Calculated properties

NbTa2N3 (P6_3/mmc), Pb-on-Ta substitution, 1 in 16
functional: r²SCAN
average DOS within approximately ±0.4 eV of the Fermi level: 0.262 states/eV per atom

Sn4Ga6PdCuCa6 (P-62m)
functional: r²SCAN
average DOS within approximately ±0.4 eV of the Fermi level: 0.287 states/eV per atom